Calculated properties

Crystal	Symmetry	Functional	Compression modulus [GPa]
Rb2CaCdF6	Fm-3m	GGA-PBEsol	57
BaB$_2$SiS$_6$	P1	GGA-PBEsol	51